Formula  Symmetry  Case  Functional  Remark  Result
bare (0001)-oriented ruthenium surface  -  C atom (in C2H6N; bonded to 3 H and N; one of 2 alike) of the adsorbed product of the step SiMe3* → SiMe2* + Me* (earlier: SiMe3(NMe2) dissociates at its bond to NMe2), coverage 0.99 per nm²  RPBE ΔSCF on r²SCAN+rVV10 geometries  its lab check passed, but had no case like this; the product may have lower forms  C 1s binding energy (referenced to the Fermi level, calibrated to one measured line) 285.22 eV
C dangling bond (backed by three Si, a C adatom over a second-layer C) with added H near the interface of SiO2 on the polar faces of 4H-SiC  -  0.4 Å into the amorphous SiO2 from interface 1, the Si face, (0001), of 4H-SiC against SiO2  TASK  one site in one model; one charge is only metastable; a lower structure may be missing; the same calculation in HSE06 missed its lab check  (+1/0) charge transition level above the VBM of 4H-SiC -0.46 eV
transition state of the gas-phase ligand exchange Rh(CH2CHCHCH2)Cp + Al(CH3)3 → Rh(CH2CHCHCH2)(CH3) + Al(CH3)2Cp  -  singlet path, step 1 of 2  ωB97X-D3(BJ)  -  distance between the Rh and C atoms whose bond is broken in the reaction 2.22 angstrom; Rh–C Mayer BO (bond cleaved in the reaction) 1.20; distance between the Al and C atoms whose bond is broken in the reaction 2.00 angstrom; Al–C Mayer BO (bond cleaved in the reaction) 0.92; distance between the Rh and C atoms that become bonded in the reaction 2.74 angstrom; MBO(Rh–C) for the bond formed during the reaction 0.17
gas-phase ligand-exchange reaction RuF5 + Si2H6 → RuHF4 + SiH3SiH2F  -  -  ωB97X-D3(BJ)  -  S(products) − S(reactants) at 298 K and 1 bar 18.8 J/(mol K); vibrational zero-point term in Δ_rH 1.7 kJ mol⁻¹
bare Mo(110)  -  reaction [C6H5N]H* + Ru(EtCp)2 → [C6H5N]Ru(EtCp)* + EtCpH (Ru(EtCp)2 = bis(ethylcyclopentadienyl)ruthenium) at a full inhibitor layer of aniline (bound by aniline → C6H6N* + ½ H2; 2.6 per nm²), 1.54 nm² cell, gas at 10 Pa  transition-state theory on optB88-vdW//r²SCAN+rVV10  not checked against measurements; with estimated vibrations  log10 of the net rate per site in s⁻¹ at 150 °C, ignoring competing reactions -27.9; log10 of the net rate per site in s⁻¹ at 250 °C, ignoring competing reactions -22.8; log10 of the net rate per site in s⁻¹ at 350 °C, ignoring competing reactions -19.4
amorphous phosphosilicate with a 1:8 phosphorus-to-silicon atom ratio (represented by Si32P4O74)  -  reaction Si-O + HBr → Si-Br + H-O of one molecule with one Si-O bond, at one 1.62 Å bond picked as typical, with the attacked Si bonded to 4 O, and the leaving O to 2 Si at an angle of 148° to the bond  PBE0-D3(BJ) on r²SCAN+rVV10 geometries  the glass is a bond-switching model  calculated band gap at Γ of the host cell before the molecule is added 7.79 eV; calculated supercell band gap at Γ with the unreacted molecule nearby 7.28 eV; calculated E_g(Γ) at the transition state 6.57 eV; calculated zone-center band gap of the reacted supercell 7.29 eV
amorphous Ga-Zn oxide (Ga:Zn = 1:5)  -  O atom (neighbours Ga at 1.89 Å (which has 4 O), Zn at 1.98 Å (4 O), Zn at 2.03 Å (4 O), Zn at 2.10 Å (3 O); 3.37 Å from the defect) at an O vacancy (charge +1; the missing O was bonded to 4 Zn; nearest metals Zn at 1.8 Å, Zn at 2.3 Å, Zn at 2.5 Å, Zn at 2.7 Å and Zn at 3.1 Å)  LAK on r²SCAN geometries  not checked against measurements; a learned potential made the glass; it may ionize in a larger cell; this form is never the stable one in HSE06  isotropic ¹⁷O hyperfine constant a_iso -85.0 MHz; smallest-magnitude ¹⁷O A-tensor principal component -80.0 MHz; intermediate-magnitude principal value of the ¹⁷O hyperfine tensor -80.0 MHz; ¹⁷O hyperfine principal value (largest in magnitude) -95.0 MHz
4H-silicon carbide  -  v_Si-O_i associate, 4H polytype, charge -1, spin 1/2, on the hexagonal site of Si, about Cs symmetry, nucleus: Si with 4 C at 1.82 to 1.89 Å, 1.82 Å from the atom with the most spin, mean of 2 alike  HSE06  the isotropic part lacks core polarization  eigenvalue of A(²⁹Si) closest to zero 31.1 MHz; intermediate-magnitude principal value of the ²⁹Si hyperfine tensor 31.8 MHz; largest-magnitude principal value of the ²⁹Si hyperfine tensor 33.7 MHz
amorphous Si40C44H60 (SiC:H, [H] = 42 at.%)  -  reaction Si-H + NH3 → Si-NH2 + H2 of one molecule with one Si-H bond, at one 1.49 Å bond picked as typical, with the attacked Si bonded to 1 H, 2 C and 1 Si, and the leaving H to 1 Si, with the molecule beside it, before it reacts  r²SCAN+rVV10  the glass is a bond-switching model  Bader charge on the attacked Si atom 1.70 e; partial charge (Bader) on the leaving H -0.66 e; net atomic charge of the molecule's N from Bader analysis -1.17 e; Bader charge q(H) of the transferred atom 0.40 e
freestanding (10-10)-oriented α-Al2O3 (corundum structure, R-3c) film 9 cation layers thick  -  indexed on a 4.8 × 4.8 × 13.0 Å cell, bare  r²SCAN+rVV10  the same calculation in HSE06 missed its lab check; the k-mesh can miss a band edge  ionization energy from the bulk VBM averaged over both surfaces 7.89 eV
gas-phase reaction HF + cyclo[NHSiH2NHSiH2] → NH2SiH2NHSiH2F  -  second reactant: a molecular model of a silazane ring of two Si; surface modeled: silicon nitride  PW6B95-D3(BJ)//ωB97X-D3(BJ)  not checked against measurements; a structure keeps a stray imaginary mode  enthalpic barrier at 298 K from infinitely separated reactants along the singlet reaction path 33.9 kJ mol⁻¹
short-circuited Ru(0001)/Pca2_1-Hf0.5Zr0.5O2(111)/Ru(0001) heterostructure  -  6 cation planes thick, ordered alloy, hcp Ru strained to fit the film, abrupt single-domain model, polarization counted from cubic fluorite, polarized from bottom to top, with one added H atom just under cation plane 2 from the bottom (by its place in the cubic fluorite), one per 45 Å², neutral cell, planes counted from the interface that the polarization points away from  r²SCAN+rVV10  not checked against measurements  N(E_F) in cation plane 1 0.085 per eV per cation; N(E_F) in cation plane 2 0.0040 per eV per cation; N(E_F) in cation plane 3 0.00020 per eV per cation; N(E_F) in cation plane 4 0.00037 per eV per cation; N(E_F) in cation plane 5 0.0068 per eV per cation; N(E_F) in cation plane 6 0.13 per eV per cation
zircon-type hafnium orthosilicate  -  C_O  r2SCAN  -  nearest-neighbour C–O distance, charge state +6 1.23 angstrom; displacement of C from the lattice site in charge state +6 1.97 angstrom; nearest-neighbour C–O distance, charge state +4 1.14 angstrom; displacement of C from the lattice site in charge state +4 1.00 angstrom; nearest-neighbour C–Si distance, charge state -2 1.69 angstrom; displacement of C from the lattice site in charge state -2 0.03 angstrom
gas-phase dissociative electron attachment e⁻ + SiF3(NHMe) → SiF3 + NHMe⁻  -  -  B2GP-PLYP-D3(BJ)//ωB97X-D3(BJ)  not checked against measurements  thermodynamic threshold energy at 0 K 4.40 eV
CHOH* dissociation into CH* and OH* on the Si/Ti-terminated Ti5Si3(0001) surface  -  -  RPBE//rev-vdW-DF2  not checked against measurements; its magnetic state may differ from rev-vdW-DF2's; the program warned about an electronic state  reaction energy with each species adsorbed separately -2.20 eV
gas-phase ion-pair formation e⁻ + SeMeBr → SeMe⁺ + Br⁻ + e⁻  -  -  r²SCAN-D4//ωB97X-D3(BJ)  not checked against measurements  thermodynamic threshold energy at 0 K 7.71 eV
polar o-phase of HfO2 (Pca2₁)  -  (111) film at 0% biaxial strain, uniform polarization reversal with oxygen crossing the cation planes, through Pbcm  r²SCAN+rVV10  not checked against measurements  activation barrier for ferroelectric switching 171.1 meV per formula unit; switched charge density along c divided by two (P_s) 68.1 μC/cm²; spontaneous polarization in the film thickness direction 39.7 μC/cm²
a-SiO2 with a surface OH coverage of 4.1 per nm²  -  reaction O-H* + Ru(dmbd)(CO)3 → O-Ru(CO)3(dmbd·H)* (Ru(dmbd)(CO)3 = tricarbonyl(2,3-dimethylbutadiene)ruthenium) at a full inhibitor layer of bis(dimethylamino)dimethylsilane (bound by SiMe2(NMe2)2 + H* → SiC4H12N* + C2H7N; 2.1 per nm²), less one molecule per cell,, 1.45 nm² cell  r²SCAN+rVV10  one patch of a glass that a learned potential made; the reference layer relaxed to a lower form; the slab has a lower form  net Bader charge of the reacting O atom at the TS -1.47 e; net Bader charge of the reacting H atom at the TS 0.46 e; net Bader charge of the reacting Ru atom at the TS 1.06 e; net Bader charge of the reacting C atom at the TS -0.36 e
CuPd  Pm-3m  antiphase boundary on (112), with a shift of 1/2[11-1]  RPBE on r²SCAN geometries  the same calculation in r2SCAN missed its lab check  fault energy per unit area 174 mJ/m²
amorphous indium-gallium oxide (1:5 In:Ga)  -  O atom (bonded to 3 Ga; 3.42 Å from the defect) at interstitial H (charge -1; as a hydroxyl; nearest metals Ga at 2.6 Å, Ga at 2.6 Å, In at 2.8 Å, Ga at 3.1 Å and Ga at 3.1 Å)  r2SCAN  not checked against measurements; a learned potential made the glass; metals trap two of the electrons, and in HSE06 such forms are almost never as stable as charge +1; without the cell's charged background, about 0.2 eV higher per unit of positive charge; with the core hole its sign may differ  initial-state ΔBE(O 1s) vs. the O mean in the defect-free film -0.20 eV; initial-state chemical shift of the O 1s XPS binding energy from the same atom's defect-free value 0.00 eV
isolated system of one neutral argon atom and one neutral indium atom  -  lowest electronic state found, positive if the In end is positive  scalar-relativistic r²SCAN  -  dipole moment at a separation of 0.6 Å -3.22 D; dipole moment at a separation of 0.7 Å -0.94 D; dipole moment at a separation of 0.8 Å -0.86 D; dipole moment at a separation of 0.9 Å -1.50 D; dipole moment at a separation of 1 Å -2.35 D; dipole moment at a separation of 1.1 Å -3.20 D
H-passivated Si(100)-2×1 with each dimer atom bonded to one H  -  reaction Si-H* + RuO4 → Si-(RuO4·H)*, 1.18 nm² cell, gas at 10 Pa  transition-state theory on r²SCAN+rVV10  this method missed its lab check on sticking probabilities; a lower path may exist; a lower, reacted state exists; an electron probably moves on adsorption; with estimated vibrations  log10 of the net rate per site in s⁻¹ at 150 °C, ignoring competing reactions 1.3; log10 of the net rate per site in s⁻¹ at 250 °C, ignoring competing reactions 1.2; log10 of the net rate per site in s⁻¹ at 350 °C, ignoring competing reactions 1.1; log10 of the net rate per site in s⁻¹ at 450 °C, ignoring competing reactions 1.0
antipolar orthorhombic (Pbca) HfO2 with Y on 12.5% of the cation sites, Ge on 6.25% of the cation sites and compensating vacancies on 3.12% of the O sites  -  stress-free, one quasi-random Hf26Y4Ge2O62 cell  r²SCAN+rVV10  not checked against measurements  energy relative to the polar orthorhombic Pca2_1 phase -2.7 meV per formula unit
gas-phase reaction SbH2(NEt2) → SbH + HNEt2  -  -  CCSD(T)//PBE0-D3(BJ)  not checked against measurements; the products need a change of spin  ΔH^‡(298 K), single step 156.0 kJ mol⁻¹